Simulation summary

Calculations on FeSi-type ruthenium monosilicide with r2SCAN meta-GGA yield a low-frequency dielectric constant of 50.
Calculations on orthorhombic barium zinc oxysulfide [No. 63] with r2SCAN meta-GGA yield a low-frequency dielectric constant of 15.
With r2SCAN meta-GGA, we obtain for monoclinic TiSnO4 [No. 8] a low-frequency dielectric constant of 35.
Calculations on Bi4MgTe7 [P-3m1] with r²SCAN and r²SCAN+rVV10 yield a low-frequency dielectric constant of 58.
With r2SCAN meta-GGA, we obtain for NASICON-type NaHf2(AsO4)3 a low-frequency dielectric constant of 9.
With r2SCAN meta-GGA, we obtain for calcium metaborate(II) a low-frequency dielectric constant of 7.
Calculations on monoclinic Ca5Si2N6 [No. 12] with r2SCAN meta-GGA yield a low-frequency dielectric constant of 23.
With r2SCAN meta-GGA, we obtain for monoclinic Ca3AlN3 [No. 14] a low-frequency dielectric constant of 18.
With r²SCAN+U and HSE06, we obtain for monoclinic K2Co(HPO3)2·2H2O [No. 12] a low-frequency dielectric constant of 6.
Calculations on monoclinic La3SbO3 [No. 12] with r2SCAN meta-GGA yield a low-frequency dielectric constant of 27.
With r2SCAN meta-GGA, we obtain for ScGa(BO3)2 [R-3] a low-frequency dielectric constant of 12.
With r2SCAN meta-GGA, we obtain for trigonal BaTaAsO6 [No. 149] a low-frequency dielectric constant of 14.
With PBEsol+U, we obtain for triclinic Sc3TiO6 [No. 2] a low-frequency dielectric constant of 15.
With r²SCAN and r²SCAN+rVV10, we obtain for tetragonal AgIn4AlSe8 [No. 111] a low-frequency dielectric constant of 11.
With r²SCAN and r²SCAN+rVV10, we obtain for trigonal hafnium tungstate [No. 164] a low-frequency dielectric constant of 9.
With r²SCAN and r²SCAN+rVV10, we obtain for Cs2DyCl5 [Pnma] (remark: has imaginary modes) a low-frequency dielectric constant of 7.
Calculations on tetragonal MnHfTiO6 [No. 102] with r²SCAN+U and HSE06 yield a low-frequency dielectric constant of 38.
Calculations on NaBa3BiO6 [R-3c] with r2SCAN meta-GGA yield a low-frequency dielectric constant of 15.
With r2SCAN meta-GGA, we obtain for monoclinic lead fluoride sulfate [No. 15] a low-frequency dielectric constant of 29.
Calculations on hexagonal sodium diselenide [No. 194] with r²SCAN and r²SCAN+rVV10 yield a low-frequency dielectric constant of 8.
Calculations on monoclinic barium hexahydroxostannate [No. 14] with r2SCAN meta-GGA yield a low-frequency dielectric constant of 9.
Calculations on monoclinic vanadium sesquioxide with r²SCAN+U and HSE06 yield a low-frequency dielectric constant of 14.
With r2SCAN meta-GGA, we obtain for orthorhombic cesium 5-azidotetrazolate [No. 19] a low-frequency dielectric constant of 5.
Calculations on rhombohedral BaMn(BO3)2 [No. 148] with r²SCAN+U and HSE06 yield a low-frequency dielectric constant of 11.
Calculations on cubic Ba2MgIrO6 [No. 225] with r²SCAN and HSE06 yield a low-frequency dielectric constant of 18.
With r2SCAN meta-GGA, we obtain for CaNb2O6 [Pbcn] a low-frequency dielectric constant of 19. As measured, it has a static permittivity of 22.8 (298 K, component 11, at 5-500 kHz).
Calculations on triclinic tungsten tetrachloride [No. 2] with r²SCAN+U+rVV10 and HSE06 yield a low-frequency dielectric constant of 6.
Calculations on monoclinic aluminum vanadate [No. 13] with r2SCAN meta-GGA yield a low-frequency dielectric constant of 32.
With PBEsol+U, we obtain for trigonal CaRu2O6 [No. 162] a low-frequency dielectric constant of 20.
With r²SCAN+U and HSE06, we obtain for Ni(VO)2(PO4)2·4H2O [I4/m] a low-frequency dielectric constant of 6.
With r²SCAN+U and HSE06, we obtain for MnCr2SnO6 [R3] a low-frequency dielectric constant of 12.
With r2SCAN meta-GGA, we obtain for LaAuO2 [Immm] a low-frequency dielectric constant of 12.